First-principles data

1. beta-Ga₂O₃, interstitial carbon atom (Cᵢ), charge +1, spin 1/2, about C1 symmetry, nucleus: Ga with 6 O at 1.92 to 2.07 Å, 2.68 Å from the atom with the most spin: r2SCAN on HSE06 geometries (remark: this charge is never the stable one) e²qQ/h for ⁶⁹Ga -13.2 MHz, Voronoi spin population of the atom 0.013 electrons
2. wurtzite GaN in P63mc, B on Ga's site next to Fe on Ga's site, charge +1, spin 3, about C1 symmetry, nucleus: Ga with 4 N at 1.93 to 1.94 Å, 4.49 Å from the atom with the most spin: r2SCAN on HSE06 geometries (remark: a state with opposed spins is lower; not HSE06's ground state) e²qQ/h for ⁶⁹Ga 11.9 MHz, Voronoi spin population of the atom -0.006 electrons
3. monoclinic InGaZnO₄ in P2/m, nitrogen-vacancy pair (N_O–V_In), Ga and Zn ordered in rows, charge +1, spin 1/2, on the In site with 6 O at a mean 2.19 Å and the O site with 1 Ga and 3 In at a mean 2.15 Å, about C1 symmetry, nucleus: Ga with 5 O at 1.86 to 2.11 Å, 2.95 Å from the atom with the most spin: PBEsol on HSE06 geometries e²qQ/h for ⁶⁹Ga 25.6 MHz, Voronoi spin population of the atom 0.004 electrons
4. baddeleyite (ZrO₂), gallium-silicon pair (Ga_Zr–Si_Zr), charge 0, spin 1/2, about C1 symmetry, nucleus: Ga with 6 O at 1.92 to 2.10 Å, part of the defect, 4.93 Å from the atom with the most spin: hybrid DFT (HSE06) (remark: a lower, rearranged state exists) e²qQ/h for ⁶⁹Ga 20.6 MHz, η_Q 0.45, Voronoi spin population of the atom 0.000 electrons
5. 4H-SiC in P63mc, Ga on Si's site next to Sc on Si's site, 4H polytype, charge -1, spin 1/2, on the hexagonal site of Si and the quasi-cubic site of Si, about Cs symmetry, nucleus: Ga with 4 C at 1.98 to 2.00 Å, part of the defect, 2.0 Å from the atom with the most spin: hybrid DFT (HSE06) e²qQ/h for ⁶⁹Ga 17.2 MHz, η_Q 0.11, Voronoi spin population of the atom 0.003 electrons, integrated s spin density inside the atomic PAW sphere -0.005 electrons, p-projected spin magnetization within the atom's PAW sphere -0.002 electrons, d contribution to the site's PAW-sphere spin magnetisation 0.013 electrons
6. alpha-Al₂O₃, gallium-magnesium pair (Ga_Al–Mg_Al), charge +2, spin 3/2, about C1 symmetry, nucleus: Ga with 6 O at 1.87 to 2.08 Å, part of the defect, 4.92 Å from the atom with the most spin: hybrid DFT (HSE06) (remark: the sign means little, as η is near 1) e²qQ/h for ⁶⁹Ga 13.1 MHz, η_Q 0.97
7. HfZrO4 in Pc, Ga on Hf's site next to La on Hf's site, polar orthorhombic phase, Hf and Zr in alternate (001) planes, charge -1, spin 1/2, about C1 symmetry, nucleus: Ga with 4 O at 1.88 to 1.93 Å, part of the defect, 2.81 Å from the atom with the most spin: hybrid DFT (HSE06) (remark: this charge is never the stable one) e²qQ/h for ⁶⁹Ga -32.1 MHz, η_Q 0.85, Voronoi spin population of the atom -0.007 electrons, integrated s spin density inside the atomic PAW sphere -0.002 electrons, p-projected spin magnetization within the atom's PAW sphere -0.004 electrons